Calculations on Ti5VAg8 (space group Cmmm) with DFT (PBEsol) (remark: not the ground state; doubtful: the cell and its end members may not have kept one structure) yield an energy of mixing from Ti3Ag4 and V3Ag4 in the I4/mmm structure of 35.19 meV/atom.